First-principles data

- amorphous Si2N2O slab with 1.7 NH2/nm², 3.4 OH/nm² and 3.4 NH/nm² on its surface, surface N atom (bonded to 2 H and Si, and to C of the adsorbate; donating 2 H bonds to N; 0.6 Å below the adsorbate-free surface's top heavy atom) beside intact adsorbed MeCHO, coverage 0.85 per nm²: r2SCAN+rVV10 (remark: one small patch, and a learned potential made the glass; the surface is metastable, as it has a lower form; at best metastable, as a reacted form is lower) bond distance R(N–H) 1.02 angstrom, bond distance R(N–Si) 2.09 angstrom, distance from surface N to the bonded C atom of the adsorbate 1.47 angstrom, closest H···N contact among donated hydrogen bonds 2.09 angstrom
- Ru(0001) surface with a monolayer of hydrogen adsorbed at fcc hollow sites, N atom (bonded to 2 H and C, and to Ru of the surface; donating an H bond to O) of intact adsorbed (3-aminopropyl)triethoxysilane, coverage 0.63 per nm²: r2SCAN+rVV10 (remark: at best metastable, as a reacted form is lower) bond distance R(N–H) 1.02 angstrom, bond distance R(N–C) 1.48 angstrom, bond length between adsorbate N and surface Ru 2.33 angstrom, donated H-bond length (H···O) 2.03 angstrom, height above the topmost non-hydrogen atom of the adsorbate-free surface 2.5 angstrom
- β-Si3N4(0001) with 6.0 NH2 and 6.0 NH per nm², surface N atom (bonded to H and Si, and to V of the adsorbate; donating an H bond to N; level with the adsorbate-free surface's top heavy atom) beside the adsorbed product of the step N-H* + VOCl3 → N-VOCl2* + HCl, coverage 0.67 per nm²: r2SCAN+rVV10 (remark: the product may have lower forms) bond distance R(N–H) 1.05 angstrom, bond distance R(N–Si) 1.76 angstrom, distance from surface N to the bonded V atom of the adsorbate 1.77 angstrom, donated H-bond length (H···N) 1.79 angstrom